[PBEsol] KGaSi2Te6 (space group I4/mcm): magnetization M = 0.0 μB/atom
[HSE06] Sr3(BO3)As (space group P63/mmc): calculated direct gap E_g^dir = 2.96 eV
[r2SCAN] Al3Pt4Ge4 (space group R-3m, no. 166): magnetization M = 0.0 μB/atom
[r²SCAN+rVV10] HfMgAc2Se6(11-2) surface (space group P2_1/c, no. 14): surface formation energy = 0.7 J m-2
[HSE06] eulytite (bismuth orthosilicate): ΔH_f = -2.0 eV atom⁻¹
[HSE06] Cs3SbO4 (space group Pmmn, no. 59): calculated direct gap E_g^dir = 4.53 eV
[HSE06] Be11CaSe12 (space group R-3c, no. 167): V/N = 19 Å³ per atom
[r2SCAN] Ti2Pm2O7 (space group Fd-3m, no. 227): V/N = 12 Å³ per atom
[r2SCAN] Bi3K4SbO12 (space group R-3, no. 148): V/N = 17 Å³ per atom
[r²SCAN+rVV10] AlGe2As (space group Pmm2): bulk elastic modulus = 74 GPa
[r2SCAN] Mg3V2O8 (magnesium orthovanadate) (space group Cmce, no. 64): V/N = 11 Å³ per atom
[r²SCAN+rVV10] Sr3Cl2F4 (space group Amm2, no. 38): calculated density = 4.27 g/cm^3, signed distance to the hull of all other phases (positive above) = 103 meV/atom, atomization energy per atom = 5.11 eV atom⁻¹